Simulation summary

compound & space group & system & functional & remark & result \\
\hline
bixbyite indium(III) oxide & Ia-3, No. 206 & Co atom occupying an In lattice site (CoIn), charge 0, spin 2, on the In site with 6 O at a mean 2.18 Å, about S6 symmetry, nucleus: In with 6 O at 2.13 to 2.24 Å, 3.81 Å from the atom with the most spin, mean of 6 alike & r²SCAN on HSE06 geometries & the sign means little, as η is near 1 & quadrupolar coupling constant C$_Q$ of ¹¹⁵In 110 MHz \\
InGaZnO4 & P2/m & Zn on In's site, Ga and Zn ordered in rows, charge +1, spin 1, on the In site with 6 O at a mean 2.19 Å, about Cs symmetry, nucleus: In with 6 O at 2.15 to 2.24 Å, 2.24 Å from the atom with the most spin, mean of 2 alike & PBEsol on HSE06 geometries & - & quadrupolar coupling constant C$_Q$ of ¹¹⁵In 143 MHz; integrated spin magnetization in the atom's Voronoi volume -0.002 electrons \\